formula, symmetry, system, functional, θD^el [K]
ordered Ta0.5Nb0.5VCr, "Imm2, No. 44", 1 + 1 superlattice, SevenNet-l3i5 (machine-learned potential), 332.7
Sc4AuCuAgCd, "R3m, No. 160", 1 + 1 superlattice, SevenNet-0 (machine-learned potential), 156.3
ordered Al0.5Ga0.5N, "P3m1, No. 156", 1 + 1 superlattice, PET-MAD-S 1.6 (machine-learned potential), 742.8
SnPbSb2O4ICl, Amm2, 1 + 1 superlattice, MACE-MPA-0 (machine-learned potential), 181.1
LaAg2AlIn, "I4mm, No. 107", 1 + 1 superlattice, PET-OMat-S (machine-learned potential), 185.5
Ti2TaMoCu2, "P4mm, No. 99", 1 + 1 superlattice, SevenNet-l3i5 (machine-learned potential), 292.3
MgPb2SnS4, "C2/m, No. 12", -, MACE-MPA-0 (machine-learned potential), 231.2
W4BC, "P2/c, No. 13", 1 + 1 superlattice, PET-MAD-S 1.6 (machine-learned potential), 429.2